Calculated properties

Within DFT-r2SCAN, tetragonal ZrOS is found to have a computed band gap of 1.19 eV.
the Nb-Os-Cu-Sn compound Nb3Os2CuSn3 in Cc, No. 9 (start: r²SCAN) was studied in GW (G₀W₀@r2SCAN), where its computed band gap equals 0.79 eV.
AlSBr in I212121, No. 24 was studied in DFT-HSE06, where its computed band gap equals 4.26 eV.
Within DFT-HSE06, Nd2Ta2O7Cl2 in C2/m (remark: 4f levels left out) is found to have a computed band gap of 4.81 eV.
Within DFT-r2SCAN, Ta2Ir3B5 (tantalum iridium boride) in Imm2, No. 44 is found to have a computed band gap of 0.00 eV.
Within DFT-r2SCAN, the Ba-Th-Cu compound BaTh2Cu6 in P6/mmm, No. 191 is found to have a computed band gap of 0.00 eV.
Within DFT-HSE06, elpasolite Cs2KInF6 in Fm-3m, No. 225 is found to have a computed band gap of 7.82 eV.
half-Heusler YNiBi in F-43m was studied in DFT-HSE06, where its computed band gap equals 0.31 eV.
NdRuSi3 in I4mm was studied in DFT-r2SCAN (remark: 4f levels left out), where its computed band gap equals 0.00 eV.
Within DFT-HSE06, brannerite CdV2O6 is found to have a computed band gap of 3.62 eV.
Within DFT-PBE, L12 NbRu3 is found to have a computed band gap of 0.00 eV. Experimentally, NbRu3 (phase not stated) has a band gap of 0 eV (a metal, no gap).
Within DFT-r2SCAN, the W-Pt compound WPt2 in P63/mmc, No. 194 (non-spin-polarized) is found to have a computed band gap of 0.00 eV.
HgGa2SeS3 in P2, No. 3 was studied in optB86b-vdW, where its computed band gap equals 1.27 eV.
Within DFT-HSE06, Sr3O(CO4) in I4/mcm, No. 140 is found to have a computed band gap of 6.58 eV.
Na3Tb5Cl18 (sodium terbium chloride) in P-6, No. 174 was studied in r2SCAN+rVV10 (remark: 4f levels left out), where its computed band gap equals 4.65 eV.
rocksalt LaN was studied in r2SCAN+rVV10, where its computed band gap equals 0.12 eV.
YNiBC in P4/nmm, No. 129 was studied in DFT-r2SCAN, where its computed band gap equals 0.00 eV. In the lab, it shows a band gap of 0 eV (a metal, no gap).
LuBi2O4Cl in P4/mmm, No. 123 was studied in DFT-HSE06, where its computed band gap equals 2.48 eV.
ordered GaAlSe0.5S2.5 in Pc, No. 7 was studied in DFT-HSE06, where its computed band gap equals 3.14 eV.
CsCaP (cesium calcium phosphide) in R-3m, No. 166 was studied in DFT-HSE06, where its computed band gap equals 1.86 eV.
Within DFT-HSE06, Al2TeS2 in I41md, No. 109 is found to have a computed band gap of 3.51 eV.
P2O5 in Fdd2, No. 43 was studied in DD-r2SCANH, where its computed band gap equals 10.47 eV. Experimentally, P2O5 (amorphous) has an optical gap of 8.6 eV (UV absorption edge).
TlMgCl3 (thallium magnesium chloride) in R-3, No. 148 was studied in DFT-HSE06, where its computed band gap equals 4.61 eV.
KBeP (potassium beryllium phosphide) in P4/nmm, No. 129 was studied in r2SCAN+rVV10, where its computed band gap equals 1.55 eV.
ordered RbI0.25Cl0.75 in Im-3m, No. 229 was studied in DD-r2SCANH with spin-orbit coupling, where its computed band gap equals 7.08 eV.
ordered In0.5Al0.5I2 in I-4, No. 82 was studied in r2SCAN+rVV10, where its computed band gap equals 3.10 eV.
NdSmNi4Si4 (neodymium samarium nickel silicide) in P4/mmm, No. 123 was studied in DFT-r2SCAN (remark: 4f levels left out), where its computed band gap equals 0.00 eV.
Within r2SCAN+rVV10, CuThON in R3m is found to have a computed band gap of 2.21 eV.
TlLaOF2 in P4/nmm, No. 129 was studied in DFT-HSE06, where its computed band gap equals 3.27 eV.
PbMg(BO3)2 in R-3, No. 148 was studied in DD-r2SCANH with spin-orbit coupling, where its computed band gap equals 4.84 eV.
Within optB86b-vdW, antiperovskite La3InO in Pm-3m is found to have a computed band gap of 0.00 eV. Experimentally, it has a band gap of 0 eV (perovskite, a metal, no gap).
Within DFT-r2SCAN, ZnS2 in P212121 is found to have a computed band gap of 2.00 eV. Experiment gives ZnS2 (Pa-3) a band gap of 2.7 eV.